Simulation summary

PET-MAD-S 1.6 (machine-learned potential) predicts that zincblende ZnS (space group F-43m) ((110)-plane biaxial strain: -2%) has an E_strained − E_unstrained of 7.120 meV per atom and an average in-plane stress (σ_xx + σ_yy)/2 (tensile > 0) of -2.947 GPa.

DFT (PBEsol) predicts that Ti3VSi4 (space group Pmmm) has a heat of formation of -0.55 eV per atom.

r2SCAN+rVV10 predicts that Zr3CdC (space group Pm-3m) (at the lattice parameters of Zr3InC) has a near-Fermi-level density of states (DOS, window half-width ≈ 0.2 eV) of 0.502 states/eV per atom.

DFT-LDA gives TiNb2Si6 (space group C222) a near-Fermi-level density of states (DOS, window half-width ≈ 0.2 eV) of 0.259 states/eV per atom.

MACE-MPA-0 (machine-learned potential) predicts that Zn4Cu (space group I4/mmm) has a Voigt–Reuss–Hill shear modulus of 23.46 GPa, a VRH Young's modulus of 63.82 GPa, a C11 of 109.8 GPa, a C12 of 53.06 GPa, a C13 of 63.41 GPa and a C33 of 104.5 GPa.

PET-OMat-S+D3(BJ) (machine-learned potential) predicts that Bi2S2Se (space group R-3m) (-0.8% [1-100] uniaxial strain) has an E_strained − E_unstrained of 0.302 meV per atom and a uniaxial stress σ (positive in tension) of -0.444 GPa.

DD-RSH-CAM predicts that Mg2HgS3 (space group Cc) has a computed energy gap of 3.36 eV.

DFT (PBEsol) predicts that Ta4CoSi (space group I422) (+0.8% uniaxial strain along [110]) has a lowest Γ-point phonon frequency excluding acoustic modes (imaginary reported as negative) of 90.74 cm⁻¹.

DFT (PBEsol) gives In4P2BiSb (space group P-4m2) a mean atomic volume of 30.5 Å³ per atom.

WC predicts that HfZr2Ag (space group Cmmm) has a computed energy gap of 0.00 eV.

r2SCAN+SOC gives MgPb3SnTe5 (space group R3m) a computed energy gap of 0.19 eV.

AM05 predicts that Sc2GeSe (space group R-3m) has a near-Fermi-level density of states (DOS, window half-width ≈ 0.2 eV) of 0.250 states/eV per atom and a Fermi velocity averaged over the Fermi surface of 5.094 10⁵ m/s.

WC gives KGeSb (space group P63mc) a computed E_g (direct) of 0.310 eV.

vdW-DF predicts that SnZnSeTe (space group P6_3mc) has a mean atomic volume of 34.5 Å³ per atom.

DFT (PBEsol) gives MnAgF6 (space group R-3) (remark: doubtful: the cell is unstable against strain in DFT) a C11 of 1.24 GPa, a C12 of 48.28 GPa, a C13 of 23.16 GPa, a C33 of 59.49 GPa and a C44 of -76.99 GPa.

TASK gives CsInO2 (space group R-3m) a m_e* of 0.35 m_0.

DFT (PBEsol) predicts that CdHg3Te4 (space group P-4m2) (remark: without LO-TO splitting) has a top zone-centre optical mode of 146 cm⁻¹.

rMS-RPBEl predicts that YSc2In3N6 (space group P-3m1) has a directionally averaged hole effective mass (harmonic mean) of 0.435 m_0.

r2SCAN meta-GGA predicts that Lu2O2Se (space group P-3m1) has a mean atomic volume of 16.2 Å³ per atom.

r2SCAN meta-GGA predicts that Sb4AlNAs4 (space group I-4) (-0.5% [110] uniaxial strain) (remark: without LO-TO splitting) has a top zone-centre optical mode of 391 cm⁻¹.

r2SCAN-L predicts that TiAg3 (space group P6_3/mmc) ((0001)-plane biaxial strain: -1%) (remark: doubtful) has a mean atomic volume of 17.4 Å³ per atom.

DFT (PBEsol) gives Ba2ZrSnO6 (space group P4/mmm) a compression modulus of 158 GPa.

SCAN+rVV10 predicts that CoRh2Zn (space group P4/mmm) (remark: doubtful: it includes the strain energy of another functional's geometry) has a heat of formation of -0.23 eV per atom.

HISS+SOC gives InGe (space group Fd-3m) a computed energy gap of 0.00 eV.

DFT (PBEsol) gives BaAlGaB2O7 (space group R3) (-1.2% uniaxial strain along [11-20]) a computed E_g (direct) of 4.427 eV.

HSE06 hybrid DFT gives VGeO4 (space group I-4) (-3% uniaxial strain along [001]) a cell parameter a of 5.276 Å, a lattice parameter c of 7.890 Å, a density of 2.836 g cm⁻³, an average nearest-neighbor distance of 1.747 Å, a shortest Ge–neighbor distance in the first coordination shell of 1.743 Å and a longest Ge bond length in the first coordination shell of 1.743 Å.

HSE06 hybrid DFT gives SrNbNiAs2 (space group I-4m2) a near-Fermi-level density of states (DOS, window half-width ≈ 0.2 eV) of 0.518 states/eV per atom.

r2SCAN meta-GGA predicts that Al3PSb2 (space group I-4m2) (-1.5% biaxial strain in the (001) plane) has a computed E_g (direct) of 1.155 eV.

r2SCAN meta-GGA gives Ni2AgAu (space group P2/m) a net magnetization of 0.35 μB per atom.

SCAN predicts that Ba2TiSnO6 (space group Fm-3m) has a computed energy gap of 3.36 eV.

r2SCAN+rVV10 gives Ni4SnSiO8 (space group F-43m) a m_e* of 0.35 m_0.

DFT (PBEsol) predicts that Cu2C (space group Fm-3m) has a C44 of 50.94 GPa, a Poisson's ratio (Voigt–Reuss–Hill average) of 0.339, a longitudinal wave speed c_L in a polycrystal of 6.255 km/s, a speed of sound (shear waves, polycrystal) of 3.089 km/s and a Debye temperature derived from elastic moduli of 481.2 K.